r2SCAN gives CrNi₆Ag in P4/mmm a DOS at EF of 1.05 per eV per atom.
r2SCAN predicts that MnNiRhZn in F4̄3m has a magnetic moment on the manganese atom of 3.70 μB, a magnetic moment on the nickel atom of 0.62 μB, a magnetic moment on the rhodium atom of 0.31 μB and a magnetic moment on the zinc atom of -0.04 μB.
r2SCAN+rVV10 gives tetragonal BiOBr in P4/nmm a me* (∥ ab) of 0.27 m_0 and an electron effective mass along c of 1.4 m_0.
r2SCAN gives MgTaPd14 in P4/mmm an absorptive part ε2 of the interband dielectric function averaged from 800 to 2500 nm of 48.